Calculated properties

In5NP3Sb (Cm); r2SCAN meta-GGA; density of states within about 0.4 eV of the Fermi level: 0.077 states/eV per atom
LaCa4Sr2 (P3m1), (11-20) surface, 3.9 Å thick; WC; density of states within about 0.2 eV of the Fermi level: 1.381 states/eV per atom
La2AsTe (Pmmn); LDA+SOC; density of states within about 0.4 eV of the Fermi level: 0.470 states/eV per atom
RuH (Fm-3m), (110) surface, 9.8 Å thick; HSE06 hybrid DFT; work function: 4.37 eV
PdNiMg2O6 (R3); DD-r2SCANH; computed band gap: 2.48 eV
Ta6Hf2Si3Ge (C2); r2SCAN meta-GGA; density: 13.24 g/cm³; mean distance to the nearest neighbour: 2.617 Å; lattice constant a: 8.915 Å; lattice constant b: 8.800 Å; lattice constant c: 5.113 Å; β of the conventional cell: 90.03 °
MoCrCN (P3m1); DFT-LDA; density of states within about 0.2 eV of the Fermi level: 0.482 states/eV per atom; mean Fermi velocity: 4.208 10⁵ m/s
SnTiScN (P-3m1); r2SCAN meta-GGA; lattice constant a: 3.225 Å; lattice constant c: 13.91 Å
SnRh (P63/mmc); DFT-LDA; density of states within about 0.2 eV of the Fermi level: 0.384 states/eV per atom; mean Fermi velocity: 7.758 10⁵ m/s
CrV5 (Cmmm), (100) surface, 10.4 Å thick; DFT (PBEsol); work function: 4.88 eV
TaWAs3 (C2/m), (001) surface, 8.0 Å thick; PET-OMat-S (machine-learned potential); surface energy: 1.07 J/m²
Sn2Pd4MgSr (R-3m); HSE06 hybrid DFT (remark: doubtful: it includes the strain energy of another functional's geometry); formation energy: -0.82 eV per atom